Calculated properties

Calculations on the (001) surface of NbRuP (Pnma, no. 62) (10.7 Å thick film) with BEEF-vdW (remark: doubtful: it includes the strain energy of another functional's geometry) yield a surface formation energy of 2.66 J m⁻². With r2SCAN, we obtain for the (100) surface of Pd$_{3}$Ag$_{4}$ (Immm, no. 71) (5.6 Å thick film) a surface formation energy of 1.39 J m⁻². With r²SCAN+SOC, we obtain for the (010) surface of HgIn2PbCl4 (C2/m) (10.8 Å film) (remark: doubtful: it includes the strain energy of another functional's geometry) a surface formation energy of 0.19 J m⁻². With r2SCAN, we obtain for the (100) surface of RhPt$_{2}$Zn (I4/mmm, no. 139) (3.8 Å thick film) a surface formation energy of 2.01 J m⁻².